C_O-H complex near the a-Al2O3/a-InGaZn4O7 interface, in the amorphous InGaZn4O7, 1.9 Å away from interface 1; TASK (remark: one site in one model; a metastable level in HSE06; the glass itself may hold the carrier; the passivant doesn't stay bonded at the defect; includes a wider rearrangement of the stack; the same calculation in HSE06 missed its lab check); transition level above valence band of amorphous InGaZn4O7 (+4/+3): 0.58 eV; transition level above valence band of amorphous InGaZn4O7 (+1/0): 0.86 eV